Q: What does r²SCAN give for YTiNi4Ga2 (P-6m2) (on the lattice of YScNi4Ga2)?
A: The mean density of states in a window of roughly ±0.2 eV centred on EF is 0.712 states/eV per atom.

Task: estimate the LDA result for Ag2Hf (P4/nmm) (remark: doubtful).
Answer: mean density of states in a window of roughly ±0.2 eV centred on EF 0.247 states/eV per atom

Q: What does LDA+SOC give for AlV3W2 (P4/mmm)?
A: The mean density of states in a window of roughly ±0.2 eV centred on EF is 0.787 states/eV per atom.

Task: estimate the LDA+SOC result for IrTi2 (I4/mmm).
Answer: mean density of states in a window of roughly ±0.2 eV centred on EF 0.447 states/eV per atom and average vF 4.327 10⁵ m/s

Q: What does GGA-PBEsol give for CSi3 (P-4m2) (-0.8% biaxial strain in the (001) plane)?
A: The mean density of states in a window of roughly ±0.2 eV centred on EF is 0.182 states/eV per atom, the average vF is 4.438 10⁵ m/s, the Drude plasma energy ħω_p averaged over directions is 2.514 eV, the ab-plane unscreened plasma frequency is 2.751 eV, the unscreened plasma frequency along c is 1.956 eV and the ⟨ρλ⟩ (orientational average) is 37.65 10⁻¹⁶ Ω m².

Task: estimate the LDA+U result for Co2GdGe2 (I4/mmm) (remark: not the ground state).
Answer: mean density of states in a window of roughly ±0.2 eV centred on EF 0.693 states/eV per atom, spin polarization near EF 10.69 % and largest local spin magnetic moment μ_spin 6.922 μB

Task: estimate the r2SCAN+SOC result for MoWZr2 (P4mm).
Answer: mean density of states in a window of roughly ±0.2 eV centred on EF 0.972 states/eV per atom

Q: What does HSE give for V2SiMoC4 (P3m1) (-0.5% biaxial strain in the (0001) plane)?
A: The mean density of states in a window of roughly ±0.2 eV centred on EF is 0.316 states/eV per atom, the energy relative to the unstrained structure is 0.604 meV per atom and the ⟨σ∥⟩ (tension positive) is -1.681 GPa.

Task: estimate the SG4 result for Au4Si (I-42m).
Answer: mean density of states in a window of roughly ±0.2 eV centred on EF 0.129 states/eV per atom

Task: estimate the WC result for Sc2Te3 (C2/c) (at 6 GPa).
Answer: mean density of states in a window of roughly ±0.2 eV centred on EF 0.115 states/eV per atom

Task: estimate the vdW-DF3-opt2 result for ditantalum silicide (I4/mcm) (+3% biaxial strain in the (001) plane).
Answer: mean density of states in a window of roughly ±0.2 eV centred on EF 0.580 states/eV per atom, energy relative to the unstrained structure 32.80 meV per atom and ⟨σ∥⟩ (tension positive) 11.01 GPa

Q: What does optB88-vdW give for N3Y4 (Pm-3m)?
A: The mean density of states in a window of roughly ±0.2 eV centred on EF is 0.366 states/eV per atom.

Task: estimate the r²SCAN result for AgCuTi4 (P4/mmm) (on the lattice of Ti4AuAg).
Answer: mean density of states in a window of roughly ±0.2 eV centred on EF 0.592 states/eV per atom

Q: What does optB88-vdW give for AgCuSrZn (R3m)?
A: The mean density of states in a window of roughly ±0.2 eV centred on EF is 0.437 states/eV per atom and the average vF is 7.526 10⁵ m/s.

Task: estimate the r2SCAN-L result for Nb2Sb3Si (P-4m2).
Answer: mean density of states in a window of roughly ±0.2 eV centred on EF 0.316 states/eV per atom

Task: estimate the r²SCAN result for AlW3 (P4/mmm).
Answer: mean density of states in a window of roughly ±0.2 eV centred on EF 0.740 states/eV per atom and average vF 4.982 10⁵ m/s